Simulation summary

## CaIn4BiSb (Cm)
PET-MAD-S 1.6 (machine-learned potential) results
remark: doubtful: it relaxed to a cell whose proportions differ from the given one's by over 8%
arithmetic mean of the Voigt and Reuss shear moduli: 11.15 GPa
VRH-averaged elastic modulus E: 30.13 GPa
maximum phonon frequency at Γ (simulation cell): 181.9 cm⁻¹
ΔH_mix relative to CaIn4Bi2 (C2/m) and CaIn4Sb2 (C2/m): -1.093 meV/atom
νH: 0.351
polycrystalline longitudinal sound velocity: 2.641 km/s

## CsPbBiCl6 (P312)
DFT-PBEsol results
arithmetic mean of the Voigt and Reuss shear moduli: 3.35 GPa
VRH-averaged elastic modulus E: 9.15 GPa
c11: 20.71 GPa
c12: 14.95 GPa
c13: 8.38 GPa

## In4N2PBi (P3m1)
PET-OMat-S (machine-learned potential) results
remark: doubtful: the cell is unstable against strain in DFT
arithmetic mean of the Voigt and Reuss shear moduli: 15.40 GPa
VRH-averaged elastic modulus E: 42.20 GPa
c11: 79.54 GPa
c12: 46.69 GPa
c13: 33.82 GPa
c33: 101.5 GPa

## Cu2ScInS3Te (P1)
PET-OMat-S (machine-learned potential) results
arithmetic mean of the Voigt and Reuss shear moduli: 17.92 GPa
VRH-averaged elastic modulus E: 48.08 GPa
maximum phonon frequency at Γ (simulation cell): 341.6 cm⁻¹
νH: 0.342
polycrystalline longitudinal sound velocity: 4.033 km/s
transverse acoustic velocity vT in polycrystalline form: 1.978 km/s